## Al3Ti [I4/mmm, no. 139], copper substituting for aluminum, Al site, Wyckoff position 4d, Al3Ti-type (D0_22)
PBEsol + defect scattering theory results
remark: not checked against measurements
orientationally averaged specific residual resistivity (dilute limit): 5.80 μΩ cm per at.%

## amorphous InGaZnO4 (cooled at 3 K/ps), O atom (bonded to 1 In and 3 Ga; 3.02 Å from the defect) at an O vacancy (charge +2; the missing O was bonded to 3 In and 1 Zn; nearest metals In at 2.2 Å, In at 2.3 Å, In at 2.6 Å, Zn at 2.7 Å and Ga at 3.1 Å)
DFT-r2SCAN results
remark: such values missed their lab check; a learned potential made the glass
¹⁷O NMR quadrupolar coupling parameter C_Q: 2.84 MHz
quadrupolar asymmetry: 0.50

## wet-etch step in which HF(aq) and H3O⁺(aq) together cleave the Si-O bond of SiF3-OB(OH)2 (model cluster for borosilicate glass), associative mechanism, 3 additional explicit waters, preformed etchant complex at 1 mol/L
PBE0-D3(BJ)/SMD//B3LYP-D4 results
remark: this method missed its lab check; a structure keeps a stray imaginary mode
free energy of the second transition state (Si–O bond formation and hydrogen transfer) with respect to the isolated reactants at 25 °C: 38.3 kJ mol⁻¹

## interstitial C at the coincidence interface of NiAl(110) with Ru(0001), one solute atom per 0.93 nm², matched at 8:15 surface cells, rotated by 30°, Ru strained by -0.2% and -2.2%
DFT-r2SCAN results
remark: not checked against measurements; an idealized interface, with no sites tried inside the Ru; the conductor would break within itself first
E_seg,FS (interstitial site in bulk NiAl, solute on the NiAl fracture surface, negative if favourable): -2.13 eV

## model of the native oxide film on cobalt, wurtzite CoO(0001) with bridging OH at a surface density of 5.7 nm⁻², reaction [C4H9S]* + MoCl5 → Cl* + [C4H9S]MoCl4 at a full inhibitor layer of butanethiol (bound by BuSH + OH* → C4H9S* + H2O; 5.7 per nm²), less one molecule per cell,, 1.40 nm² slab cell, gas phase at 10 Pa
transition-state theory on rev-vdW-DF2//r²SCAN+rVV10 results
remark: not checked against measurements; from a constrained structure, not a true saddle; its electronic state is in doubt; the adsorbed precursor is ionized, so this holds only at about one per cell; the top may be a constrained point on the way into the layer; this method nearly closes the oxide's gap; with estimated vibrations
Arrhenius parameter Ea for the rate constant from the adsorbed state at 400 °C: 1.44 eV
log10 of the rate constant from the adsorbed state in s⁻¹ at 400 °C: 1.4

## a-SiO2 slab with 4.1 surface OH per nm², reaction Ru(acac)2(CO)2 → Ru(acac)2(CO)* + CO (Ru(acac)2(CO)2 = bis(acetylacetonato)dicarbonylruthenium) at a full inhibitor layer of acetic acid (bound by AcOH + OH* → C2H3O2* + H2O; 3.4 per nm²), 1.45 nm² slab cell, gas phase at 10 Pa
transition-state theory on rev-vdW-DF2//r²SCAN+rVV10 results
remark: not checked against measurements; an unconfirmed saddle; crowded by its periodic images; one patch of a glass that a learned potential made; the slab has a lower form; with estimated vibrations
Arrhenius parameter Ea for the rate constant from the adsorbed state at 250 °C: 2.25 eV
log10 of the rate constant from the adsorbed state in s⁻¹ at 250 °C: -10.6

## V_O filled by one H in amorphous Ga-Zn-O, Ga:Zn = 1:1, q = 0, d(H–Zn) = 1.69 Å, 1.69 Å, d_min(H···O) = 2.68 Å
DFT-r2SCAN results
remark: a learned potential made the glass
Bader charge on H: -0.45 e

## the aqueous cleavage of the Hf-O bond of Hf(OH)3-OAl(OH)2(H2O) (a cluster model of doped or mixed HfO2) by HCl, 3 further explicit waters, etchant at 1 mol/L, its parts already together, a path on which the metal first binds the new group
r²SCAN-D4/SMD//B3LYP-D4 results
remark: this method missed its lab check; the change with temperature is unreliable; the metal has fewer neighbors than in many solids, so may react far more easily than its film; the metal may hold too few waters; ωB97M-V's barriers on metals are below measured ones; forms with a further bridge, which can be much lower, were left out
decadic logarithm of the Eyring–Polanyi rate per bond in s⁻¹ at 80 °C with the pre-formed etchant complex at 1 mol dm⁻³: 4.6

## rocksalt-structured MgO, (111) layer biaxially strained by -2%, R-3m space group, pseudocubic axes a, b, c sorted from shortest to longest
PBEsol on r²SCAN+rVV10 geometries results
remark: not checked against measurements
mean Mg Born charge Z* parallel to a: 1.95 e
mean Mg BEC along b: 1.95 e
⟨Z*cc⟩ of Mg: 1.95 e
mean O Born charge Z* parallel to a: -1.95 e
mean O BEC along b: -1.95 e
⟨Z*cc⟩ of O: -1.95 e

## gaseous IrO2F2, name: difluorodioxoiridium
B2GP-PLYP-D3(BJ)//ωB97X-D3(BJ) results
remark: not checked against measurements; spin-contaminated
vertical IE: 10.09 eV
adiabatic ionization energy (AIE): 10.12 eV
E(neutral) − E(anion) with both at the neutral equilibrium geometry: 2.82 eV
adiabatic electron affinity: 4.89 eV

## hcp Ti (11-26)[1-100] symmetric tilt grain boundary
DFT-r2SCAN results
remark: not checked against measurements; r2SCAN puts another bulk phase lower; a lower structure may exist; may depend on the cell's size
ideal work of separation referenced to relaxed pristine surfaces: 3.55 J/m2

## CoSi [P2_13, no. 198], random distribution of Co on the Si sublattice, defect site fraction 12.0/100 overall, 24% on Si sites, spin-polarized with FM initial guess
DFT-PBEsol results
approximate Co share of the projected DOS at the Fermi level: 98 %
approximate Si share of the projected DOS at the Fermi level: 2 %

## wurtzite GaN alloyed with Dy at 4.17% of the cation sites, zero stress, one Ga46Dy2N48 special quasirandom structure (SQS), single-domain
DFT (LDA) results
remark: not checked against measurements
stiffness tensor element c11: 344 GPa
stiffness tensor element c12: 137 GPa
stiffness tensor element c13: 107 GPa
stiffness tensor element c33: 373 GPa
stiffness tensor element c44: 89 GPa

## the gas-phase reaction Ge(dmae)2 → Ge(dmae) + dmae, dmae: 2-dimethylaminoethoxo
ωB97M(2)//PBE0-D3(BJ) results
remark: not checked against measurements
bond dissociation enthalpy, ΔH_298: 407.7 kJ mol⁻¹

## the reaction Al(N(CH3)3)* → Al* + N(CH3)3* on Ru(0001)
rev-vdW-DF2 results
remark: this method puts whole depositions too far uphill
reaction energy with each species adsorbed separately: 0.30 eV

## TlCu4Se3 [P4/mmm, no. 123], cell and coordinates from the r²SCAN meta-GGA
DFT-PBEsol results
ρ₀λ product along a (constant mean free path approximation): 22.5 ×10⁻¹⁶ Ω m²
ρ₀λ product along c (constant mean free path approximation): 98.2 ×10⁻¹⁶ Ω m²
constant-mean-free-path ρλ (harmonic mean over the three principal axes): 30.3 ×10⁻¹⁶ Ω m²

## isolated system of one neutral iron atom and one neutral rubidium atom, lowest state found, impact parameter b = 0, vs. Ecm
scalar-relativistic LDA results
remark: not checked against measurements
distance of closest approach at 1000 eV: 0.576 Å
distance of closest approach at 3000 eV: 0.3993 Å

## (110) face of bare molybdenum, ordered monolayer of the carboxylic acid C3H6O2 (R-COOH → RCOO* + ½ H2, R = ethyl), coverage 4.09 molecules nm⁻², 2 per surface cell
optB88-vdW on rev-vdW-DF2 geometries results
remark: not checked against measurements; noisy by about 0.05 eV
substrate work function before coating: 4.85 eV

## the gas-phase oxidative addition Ru(dmbd)(CO)2 + Si2H6 → Ru(SiH3)2(dmbd)(CO)2, dmbd: 2,3-dimethylbutadiene
r²SCAN-D4//ωB97X-D3(BJ) results
remark: the same calculation in ωB97M-V missed its lab check on transition metals' reaction enthalpies; the bond is only partly broken in the product
enthalpy of reaction at 298 K: -133.6 kJ mol⁻¹

## atomic O adsorbed on Al/Ni-terminated NiAl(110) precovered with 4.3 CO per nm², lateral cell area: 0.94 nm²
rev-vdW-DF2 results
remark: this method missed its lab check on clean surfaces
formation energy relative to H2O(g) and H2(g): -1.16 eV
ΔΔE_ads vs. clean surface (positive = weaker binding): -0.36 eV

## pristine CoSi2(111) terminated by a complete Si–Co–Si triple layer, Si atom (in C8H21N2Si; bonded to H and 2 N, and to Co of the surface) of reacted SiH2(NHtBu)2 (split into C8H21N2Si (on Co and Si) and H (on Co and Si)), surface coverage 0.91 nm⁻²
PBEsol ΔSCF on r²SCAN+rVV10 geometries results
remark: its lab check passed, but had no case like this; other products may be lower
Fermi-referenced Si 2p3/2 XPS binding energy calibrated to a single measured peak: 100.34 eV
silicon 2p3/2 core-electron binding energy shift (ΔCEBE) from the same level in the substrate: 0.77 eV

## the reaction Cu(dmap)2* → Cu(dmap)* + dmap* on Al-terminated θ-CuAl2(001) precovered with 1.1 dmap per nm², 1.83 nm² cell, dmap: 1-dimethylamino-2-propoxide
rev-vdW-DF2 results
remark: the surface itself rearranges
breaking Cu-O bond distance at the TS: 3.07 Å
imaginary frequency of the transition state (magnitude, rigid slab): 48 cm⁻¹
transition-state net Bader charge of the adsorbate: -2.09 e
zero-point energy contribution to the forward activation barrier: -0.01 eV

## the aqueous oxidation of the Si-C bond of Si(OSiH3)3-CH3 (a cluster model of a low-k organosilicate) by H2O2, 3 further explicit waters, etchant at 1 mol/L, multistep oxidation
r²SCAN-D4/SMD//B3LYP-D4 results
remark: this method missed its lab check
Gibbs free energy of association of the separated reactants into the reactant complex at 25 °C: 30.8 kJ mol⁻¹
free energy of the adduct intermediate relative to the isolated reactants at 25 °C: 96.1 kJ mol⁻¹
Gibbs energy of the second transition state relative to the separated reactants (C-O forms, Si-C breaks and O-O breaks, 25 °C): 122.7 kJ/mol
free energy of the product complex with respect to the isolated reactants at 25 °C: -308.6 kJ mol⁻¹

## aqueous reaction with reactants H2O and Si2H6 and products SiH3(OH) and SiH4, in pure water, 1 M undissociated molecules, continuum solvation only
ωB97M-V/C-PCM//B3LYP-D4 results
remark: checked against only a few measurements
change in Gibbs energy on reaction at 25 °C: -87.9 kJ mol⁻¹

## HF attack on cluster-modeled low-k organosilicate (Si(OH)3-CH3) in water with Si-C bond rupture, 1 M etchant, 3 more waters treated explicitly, associative channel
PBE0-D3(BJ)/SMD//B3LYP-D4 results
remark: this method missed its lab check
Gibbs free energy of association of the separated reactants into the reactant complex at 25 °C: 13.3 kJ mol⁻¹
first transition-state free energy with respect to infinitely separated reactants (silicon–fluorine bond formation and hydrogen transfer, 25 °C): 76.1 kJ mol⁻¹
free energy of the adduct intermediate relative to the isolated reactants at 25 °C: 67.3 kJ mol⁻¹
G(TS2) − ΣG(isolated reactants) for Si–C breaking with 2 H transfers at 25 °C: 159.4 kJ mol⁻¹
free energy of the product complex with respect to the isolated reactants at 25 °C: -80.6 kJ mol⁻¹

## gas-phase reaction Mo(CH2CHCH2)Cp(CO)2 → MoCp(CO)2 + CH2CHCH2
CCSD(T)//PBE0-D3(BJ) results
remark: not checked against measurements; a ground state's spin is unsure; the program warned about an electronic state
reaction enthalpy at 298 K: 353.6 kJ mol⁻¹

## gas-phase ion-pair formation e⁻ + Ru(dmbd)(CO)2 → Ru(dmbd)(CO)⁻ + CO⁺ + e⁻, dmbd: 2,3-dimethylbutadiene
r²SCAN-D4//ωB97X-D3(BJ) results
remark: not checked against measurements
thermochemical threshold at 0 K: 15.16 eV

## dissociative electron capture by gaseous ZrCl2 to give ZrCl⁻ and atomic chlorine
r²SCAN-D4//ωB97X-D3(BJ) results
remark: not checked against measurements
thermochemical threshold at 0 K: 4.39 eV

## zinc-blende GeSi [F-43m, no. 216], nickel substituting for silicon
r²SCAN with HSE06 band edges results
remark: this method missed its lab check on levels
0–0 transition energy for hole capture starting from charge state -1: 0.57 eV

## gaseous Mo(CO)(N2)⁻, quartet, anion of: carbonyl(dinitrogen)molybdenum
ωB97X-D3(BJ) results
remark: a ground state's spin is unsure
ZPVE: 0.392 eV
smallest harmonic wavenumber: 50 cm⁻¹
highest harmonic frequency: 1968 cm⁻¹

## gas-phase ion-pair formation e⁻ + HfCp(NH2) → HfCp⁺ + NH2⁻ + e⁻
r²SCAN-D4//ωB97X-D3(BJ) results
remark: not checked against measurements; a ground state's spin is unsure
thermochemical threshold at 0 K: 9.78 eV

## amorphous In-Ga-Zn oxide (In:Ga:Zn = 1:2:1), Zn atom (bonded to 5 O; 3.24 Å from the defect) at interstitial H (charge -1; as H on metal; nearest metals Zn at 1.8 Å, In at 1.9 Å, Zn at 2.8 Å, Ga at 3.0 Å and Zn at 3.2 Å)
DFT-r2SCAN results
remark: not checked against measurements; a learned potential made the glass; usually not the lowest form at this charge; includes a lasting rearrangement of the glass; without the cell's charged background, about 0.2 eV higher per unit of positive charge; with the core hole its sign may differ
initial-state chemical shift of the Zn 1s binding energy from its mean in the defect-free film: -0.24 eV
Zn 1s binding energy shift in the initial-state approximation, relative to the same atom without the defect: -0.08 eV